Relaxed structures from a DFT study of Fe on Ga's site next to Ge on Ga's site in GaN (P63mc)

They can include metastable forms and reference structures, such as a clean host or a free molecule. Learned potentials proposed many of the starting structures, and made any amorphous part.

A periodic cell (FeGa76GeN78, net moment 4 μB), relaxed in HSE06:
156
Lattice="11.1438 -2.7574 5.1846 -1.592 -8.2721 10.3692 6.3679 -5.5148 -10.3692" pbc="T T T"
N 7.965 -6.44 -8.412
Ga 6.372 -7.349 -7.781
N 9.559 -7.356 -5.822
N 6.368 -7.349 -5.826
N 12.761 -7.318 -5.802
N 4.76 -4.598 -5.822
Ga 6.372 -9.189 -5.189
Ga 4.775 -6.435 -5.184
Ga 7.96 -6.435 -5.182
Ga 11.121 -6.419 -5.176
N 6.375 -9.188 -3.243
N 9.554 -9.191 -3.23
N 12.737 -9.191 -3.233
N 15.915 -9.193 -3.234
N 4.774 -6.438 -3.229
N 7.961 -6.435 -3.228
N 11.142 -6.432 -3.229
N 3.182 -3.677 -3.229
N 6.365 -3.68 -3.236
Ga 4.779 -10.097 -2.592
Ga 7.957 -10.113 -2.591
Ga 11.14 -10.114 -2.591
Ga 14.331 -10.114 -2.592
Ga 6.368 -7.356 -2.59
Ga 9.546 -7.356 -2.588
Ga 12.721 -7.361 -2.596
Ga 15.951 -7.359 -2.595
Ga 4.776 -4.598 -2.594
Ga 7.957 -4.595 -2.595
N 6.445 -12.915 -0.657
N 4.768 -10.022 -0.68
N 12.74 -7.348 -0.651
N 7.962 -10.11 -0.639
N 11.147 -10.108 -0.637
N 14.328 -10.111 -0.64
N 9.556 -7.352 -0.636
N 3.162 -7.348 -0.639
N 6.377 -7.342 -0.638
N 4.778 -4.604 -0.638
N 7.963 -4.591 -0.638
N 11.145 -4.594 -0.639
N 3.194 -1.857 -0.635
Ga 7.963 -11.959 -0.005
Fe 4.802 -11.925 -0.014
Ga 11.152 -11.948 0
Ga 14.33 -11.949 -0.005
Ga 3.208 -9.186 0.002
Ga 6.36 -9.192 -0.008
Ga 9.548 -9.193 -0.001
Ga 12.738 -9.189 -0.003
Ga 4.775 -6.443 -0.006
Ga 7.962 -6.43 -0.001
Ga 11.144 -6.432 -0.001
Ga 14.328 -6.434 0.007
Ga 3.187 -3.684 -0.001
Ga 6.367 -3.68 -0.003
Ga 1.604 -0.915 -0.002
N 14.316 -11.947 1.948
N 9.554 -14.708 1.959
N 4.781 -11.956 2.039
N 7.966 -11.95 1.957
N 11.148 -11.949 1.962
N 3.185 -9.193 1.952
N 6.368 -9.191 1.952
N 9.552 -9.192 1.955
N 12.734 -9.186 1.95
N 1.59 -6.434 1.955
N 4.776 -6.436 1.952
N 7.96 -6.433 1.954
N 11.144 -6.432 1.952
N 3.186 -3.681 1.954
N 6.369 -3.673 1.961
N 9.551 -3.674 1.954
Ga 6.366 -12.866 2.597
Ga 9.548 -12.865 2.589
Ga 12.737 -12.874 2.569
Ga 4.784 -10.128 2.594
Ga 7.956 -10.113 2.587
Ga 11.144 -10.107 2.588
Ga 14.324 -10.11 2.592
Ga 3.185 -7.353 2.59
Ga 6.368 -7.358 2.589
Ga 9.552 -7.353 2.589
Ga 12.734 -7.35 2.594
Ga 1.591 -4.594 2.59
Ga 4.775 -4.599 2.588
Ga 7.963 -4.598 2.592
Ga 11.147 -4.59 2.59
Ga 3.181 -1.842 2.589
Ga 6.37 -1.834 2.57
N 14.186 -15.626 4.532
N 9.55 -12.866 4.547
N 1.594 -10.117 4.531
N 7.96 -10.109 4.546
N 11.148 -10.122 4.545
N 6.367 -7.354 4.545
N 9.555 -7.355 4.545
N 3.185 -7.35 4.543
N 12.729 -7.347 4.547
N 1.595 -4.594 4.541
N 4.781 -4.586 4.545
N 7.954 -4.606 4.547
N 11.135 -4.579 4.545
N 6.376 -12.874 4.562
N 12.727 -12.934 4.566
N 4.775 -10.102 4.559
Ge 12.727 -14.718 5.175
Ga 4.774 -11.949 5.17
Ga 7.954 -11.944 5.188
Ga 11.128 -11.948 5.191
Ga 3.185 -9.189 5.184
Ga 6.366 -9.191 5.186
Ga 9.551 -9.193 5.182
Ga 12.729 -9.183 5.187
Ga 1.593 -6.432 5.185
Ga 4.777 -6.434 5.182
Ga 7.959 -6.443 5.183
Ga 11.139 -6.422 5.183
Ga 3.183 -3.678 5.187
Ga 6.374 -3.693 5.188
Ga 9.541 -3.671 5.185
N 12.73 -14.708 7.066
N 11.143 -11.95 7.138
N 7.961 -11.947 7.142
N 3.18 -9.19 7.139
N 6.368 -9.192 7.142
N 9.553 -9.192 7.136
N 1.596 -6.431 7.131
N 4.777 -6.433 7.136
N 7.96 -6.436 7.138
N 11.142 -6.432 7.137
Ga 9.547 -12.864 7.782
Ga 12.741 -12.853 7.77
Ga 1.59 -10.11 7.783
Ga 4.772 -10.113 7.77
Ga 7.961 -10.108 7.778
Ga 11.143 -10.106 7.779
Ga 0.009 -7.358 7.794
Ga 3.182 -7.351 7.78
Ga 6.367 -7.353 7.774
Ga 9.553 -7.354 7.777
N 4.776 -10.115 9.728
N 7.964 -10.108 9.732
N 11.145 -10.111 9.73
N 3.207 -7.353 9.734
N 6.373 -7.352 9.727
N 9.555 -7.354 9.731
Ga 7.961 -11.946 10.368
Ga 11.146 -11.949 10.367
Ga 3.183 -9.192 10.364
Ga 6.367 -9.192 10.352
Ga 9.555 -9.191 10.379
N 11.146 -11.954 12.313
N 6.36 -9.188 12.307
N 9.549 -9.193 12.335
Ga 7.949 -10.107 12.953

A periodic cell (FeGa76GeN78, charge +1, net moment 5 μB), relaxed in HSE06:
156
Lattice="11.1438 -2.7574 5.1846 -1.592 -8.2721 10.3692 6.3679 -5.5148 -10.3692" pbc="T T T"
N 7.96 -6.434 -8.413
Ga 6.368 -7.352 -7.778
N 6.367 -7.356 -5.817
N 9.551 -7.353 -5.823
N 12.733 -7.352 -5.823
N 4.775 -4.595 -5.823
Ga 6.365 -9.193 -5.212
Ga 4.775 -6.43 -5.188
Ga 7.962 -6.434 -5.188
Ga 11.141 -6.433 -5.185
N 6.312 -9.221 -3.215
N 9.536 -9.191 -3.232
N 12.731 -9.191 -3.23
N 15.918 -9.192 -3.227
N 4.774 -6.433 -3.232
N 7.952 -6.446 -3.232
N 11.14 -6.435 -3.231
N 3.18 -3.674 -3.232
N 6.367 -3.678 -3.233
Ge 4.776 -10.102 -2.6
Ga 7.971 -10.124 -2.586
Ga 11.14 -10.111 -2.595
Ga 14.324 -10.11 -2.595
Ga 9.552 -7.352 -2.59
Ga 12.732 -7.353 -2.591
Ga 15.916 -7.354 -2.592
Ga 6.361 -7.333 -2.585
Ga 4.774 -4.586 -2.593
Ga 7.958 -4.597 -2.594
N 4.777 -10.084 -0.723
N 6.382 -12.874 -0.642
N 7.959 -10.111 -0.641
N 11.142 -10.11 -0.64
N 14.328 -10.113 -0.632
N 9.552 -7.353 -0.638
N 12.736 -7.354 -0.637
N 3.183 -7.349 -0.639
N 6.369 -7.348 -0.64
N 4.777 -4.595 -0.64
N 7.961 -4.594 -0.639
N 11.145 -4.596 -0.639
N 3.185 -1.84 -0.639
Fe 4.777 -11.961 -0.001
Ga 7.97 -11.951 0.006
Ga 11.146 -11.946 -0.002
Ga 14.331 -11.95 -0.027
Ga 6.387 -9.177 -0.003
Ga 9.556 -9.188 0.001
Ga 12.733 -9.19 -0.004
Ga 4.777 -6.427 0.005
Ga 7.966 -6.428 0.002
Ga 11.145 -6.434 0
Ga 14.327 -6.432 -0.002
Ga 3.185 -3.678 0
Ga 6.369 -3.676 -0.001
Ga 9.554 -3.679 -0.004
Ga 1.594 -0.929 0.004
N 3.19 -9.195 1.941
N 6.364 -9.194 1.94
N 9.553 -14.705 1.953
N 14.383 -11.979 1.969
N 4.778 -11.945 1.954
N 7.966 -11.949 1.955
N 11.159 -11.948 1.954
N 9.552 -9.193 1.954
N 12.741 -9.203 1.953
N 1.592 -6.435 1.957
N 4.777 -6.434 1.954
N 7.962 -6.432 1.954
N 11.145 -6.435 1.954
N 3.185 -3.677 1.955
N 6.37 -3.676 1.954
N 9.56 -3.666 1.953
Ga 6.375 -12.869 2.594
Ga 9.557 -12.869 2.593
Ga 12.725 -12.882 2.6
Ga 4.777 -10.107 2.599
Ga 7.96 -10.111 2.592
Ga 11.143 -10.109 2.596
Ga 14.333 -10.091 2.6
Ga 3.186 -7.352 2.59
Ga 6.369 -7.351 2.591
Ga 9.553 -7.353 2.594
Ga 12.736 -7.354 2.592
Ga 1.594 -4.595 2.59
Ga 4.777 -4.595 2.593
Ga 7.961 -4.593 2.593
Ga 11.144 -4.598 2.595
Ga 3.186 -1.838 2.592
Ga 6.362 -1.842 2.593
N 14.316 -15.632 4.543
N 6.368 -12.869 4.547
N 9.554 -12.867 4.546
N 12.738 -12.869 4.545
N 1.593 -10.108 4.544
N 4.776 -10.109 4.547
N 7.958 -10.11 4.544
N 11.144 -10.11 4.548
N 3.184 -7.354 4.543
N 6.367 -7.355 4.544
N 9.552 -7.354 4.548
N 12.737 -7.353 4.546
N 4.775 -4.596 4.547
N 7.959 -4.597 4.546
N 11.144 -4.596 4.548
N 1.589 -4.594 4.552
Ga 12.726 -14.708 5.191
Ga 4.776 -11.949 5.182
Ga 7.96 -11.948 5.184
Ga 11.139 -11.946 5.187
Ga 14.309 -11.934 5.182
Ga 3.184 -9.191 5.186
Ga 6.368 -9.191 5.187
Ga 9.55 -9.192 5.183
Ga 12.73 -9.186 5.188
Ga 1.596 -6.436 5.179
Ga 4.777 -6.435 5.182
Ga 7.958 -6.436 5.182
Ga 11.144 -6.436 5.183
Ga 3.186 -3.675 5.181
Ga 6.367 -3.677 5.184
Ga 9.55 -3.687 5.188
N 12.734 -14.707 7.14
N 7.958 -11.952 7.139
N 11.145 -11.949 7.14
N 3.181 -9.192 7.139
N 6.367 -9.192 7.142
N 9.55 -9.194 7.14
N 1.592 -6.433 7.136
N 4.775 -6.434 7.138
N 7.958 -6.433 7.139
N 11.145 -6.434 7.14
Ga 9.551 -12.869 7.776
Ga 12.737 -12.869 7.775
Ga 1.59 -10.108 7.777
Ga 4.775 -10.112 7.775
Ga 7.958 -10.113 7.775
Ga 11.143 -10.111 7.776
Ga 0.02 -7.357 7.782
Ga 3.19 -7.357 7.777
Ga 6.367 -7.353 7.774
Ga 9.551 -7.354 7.761
N 4.777 -10.11 9.73
N 7.963 -10.108 9.738
N 11.141 -10.107 9.738
N 3.189 -7.352 9.731
N 6.372 -7.351 9.737
N 9.552 -7.352 9.725
Ga 9.552 -9.186 10.344
Ga 11.143 -11.951 10.364
Ga 3.184 -9.192 10.368
Ga 6.365 -9.193 10.365
N 11.135 -11.937 12.321
N 6.368 -9.19 12.321
N 9.552 -9.122 12.344
Ga 7.94 -10.114 12.967

A periodic cell (FeGa76GeN78, net moment 4 μB), relaxed in HSE06:
156
Lattice="11.1438 -2.7574 5.1846 -1.592 -8.2721 10.3692 6.3679 -5.5148 -10.3692" pbc="T T T"
N 7.964 -6.438 -8.412
Ga 6.368 -7.346 -7.785
N 6.364 -7.354 -5.82
N 9.546 -7.356 -5.823
N 12.711 -7.352 -5.824
N 4.767 -4.6 -5.81
Ga 6.367 -9.191 -5.215
Ga 4.773 -6.43 -5.187
Ga 7.96 -6.435 -5.186
Ga 11.134 -6.433 -5.185
N 6.319 -9.219 -3.229
N 9.538 -9.191 -3.233
N 12.73 -9.191 -3.232
N 15.916 -9.193 -3.23
N 4.774 -6.437 -3.229
N 7.952 -6.448 -3.229
N 11.138 -6.435 -3.23
N 3.179 -3.673 -3.23
N 6.367 -3.679 -3.235
Ge 4.777 -10.094 -2.592
Ga 7.969 -10.126 -2.586
Ga 11.141 -10.111 -2.596
Ga 14.327 -10.107 -2.6
Ga 9.552 -7.353 -2.589
Ga 12.736 -7.351 -2.594
Ga 6.362 -7.339 -2.581
Ga 15.934 -7.348 -2.593
Ga 4.775 -4.588 -2.595
Ga 7.958 -4.597 -2.598
N 4.77 -10.021 -0.751
N 6.456 -12.905 -0.655
N 7.962 -10.11 -0.642
N 11.144 -10.108 -0.641
N 14.326 -10.113 -0.636
N 9.554 -7.352 -0.637
N 12.735 -7.353 -0.637
N 3.175 -7.34 -0.638
N 6.376 -7.345 -0.638
N 4.781 -4.6 -0.641
N 7.964 -4.593 -0.643
N 11.147 -4.596 -0.642
N 3.195 -1.854 -0.637
Fe 4.769 -11.982 -0.011
Ga 7.972 -11.96 0.003
Ga 11.154 -11.946 -0.002
Ga 14.334 -11.949 -0.03
Ga 6.369 -9.191 -0.011
Ga 9.552 -9.19 0
Ga 12.734 -9.189 -0.005
Ga 4.777 -6.434 0
Ga 7.966 -6.428 0.001
Ga 11.145 -6.433 0
Ga 14.327 -6.432 -0.001
Ga 3.188 -3.681 -0.001
Ga 6.37 -3.677 -0.003
Ga 1.603 -0.914 -0.002
N 3.193 -9.196 1.939
N 6.363 -9.195 1.938
N 9.56 -3.668 1.943
N 9.553 -14.705 1.951
N 4.785 -11.954 2.038
N 7.972 -11.95 1.959
N 14.379 -11.976 1.956
N 11.162 -11.946 1.954
N 9.553 -9.192 1.954
N 12.741 -9.201 1.952
N 1.592 -6.435 1.956
N 4.778 -6.435 1.951
N 7.962 -6.432 1.953
N 11.145 -6.433 1.955
N 3.188 -3.68 1.954
N 6.371 -3.676 1.952
Ga 6.366 -12.866 2.598
Ga 9.557 -12.868 2.592
Ga 12.729 -12.883 2.6
Ga 4.78 -10.132 2.594
Ga 7.956 -10.114 2.586
Ga 11.143 -10.109 2.595
Ga 14.331 -10.095 2.603
Ga 3.188 -7.36 2.585
Ga 6.369 -7.358 2.586
Ga 9.552 -7.352 2.593
Ga 12.736 -7.352 2.593
Ga 1.595 -4.595 2.587
Ga 4.779 -4.597 2.591
Ga 7.964 -4.592 2.594
Ga 11.145 -4.591 2.596
Ga 3.184 -1.838 2.589
Ga 6.363 -1.839 2.594
N 14.241 -15.655 4.516
N 9.555 -12.866 4.548
N 12.734 -12.866 4.543
N 1.594 -10.108 4.543
N 7.957 -10.109 4.544
N 11.142 -10.109 4.547
N 3.183 -7.354 4.54
N 6.367 -7.358 4.542
N 9.553 -7.353 4.547
N 12.734 -7.351 4.547
N 1.59 -4.594 4.547
N 4.773 -4.598 4.546
N 7.952 -4.607 4.545
N 11.144 -4.591 4.547
N 6.377 -12.874 4.563
N 4.775 -10.101 4.559
Ga 12.724 -14.716 5.186
Ga 4.776 -11.949 5.17
Ga 7.961 -11.948 5.185
Ga 11.143 -11.948 5.185
Ga 14.324 -11.943 5.174
Ga 3.184 -9.191 5.186
Ga 6.366 -9.193 5.186
Ga 9.548 -9.192 5.18
Ga 12.728 -9.184 5.187
Ga 1.596 -6.435 5.178
Ga 4.776 -6.437 5.179
Ga 7.956 -6.437 5.179
Ga 11.143 -6.425 5.181
Ga 3.186 -3.676 5.179
Ga 6.367 -3.676 5.179
Ga 9.544 -3.665 5.179
N 12.732 -14.708 7.142
N 7.961 -11.95 7.142
N 11.147 -11.949 7.139
N 3.18 -9.19 7.141
N 6.369 -9.192 7.143
N 9.552 -9.194 7.137
N 1.597 -6.431 7.128
N 4.776 -6.434 7.134
N 7.958 -6.434 7.137
N 11.146 -6.433 7.138
Ga 9.554 -12.869 7.775
Ga 12.743 -12.872 7.77
Ga 1.587 -10.106 7.782
Ga 4.773 -10.113 7.772
Ga 7.96 -10.111 7.776
Ga 11.144 -10.111 7.775
Ga 0.026 -7.355 7.806
Ga 3.189 -7.354 7.781
Ga 6.368 -7.352 7.772
Ga 9.553 -7.353 7.759
N 4.78 -10.113 9.726
N 7.967 -10.106 9.737
N 11.141 -10.106 9.735
N 3.212 -7.352 9.731
N 6.379 -7.351 9.731
N 9.555 -7.353 9.721
Ga 7.964 -11.95 10.363
Ga 11.145 -11.95 10.365
Ga 3.185 -9.192 10.365
Ga 6.365 -9.192 10.361
Ga 9.554 -9.185 10.356
N 11.136 -11.937 12.315
N 6.362 -9.187 12.309
N 9.553 -9.119 12.345
Ga 7.933 -10.114 12.979
